| crystal | symmetry | functional | result | measured |
|---|---|---|---|---|
| BiMoO4 | Pna21 | r²SCAN | theoretical density 7.58 g/cm³; E_compound − E_competing phases 53 meV per atom; cohesive energy (E_coh) 5.00 eV/atom | - |
| Cu3InO6 | Cmmm | r2SCAN+U | theoretical density 6.40 g/cm³; E_compound − E_competing phases 112 meV per atom | - |
| diiron silicide | P-3m1 | r²SCAN | theoretical density 7.33 g/cm³; E_compound − E_competing phases 28 meV per atom; cohesive energy (E_coh) 4.87 eV/atom; electronic density of states at the Fermi level N(EF) 0.27 per eV per atom | Fe2Si (phase not stated): density 7 g/cm³ |
| Mn5Ga8 | R3m | r²SCAN | theoretical density 6.97 g/cm³; E_compound − E_competing phases 112 meV per atom; cohesive energy (E_coh) 3.08 eV/atom; electronic density of states at the Fermi level N(EF) 0.37 per eV per atom | - |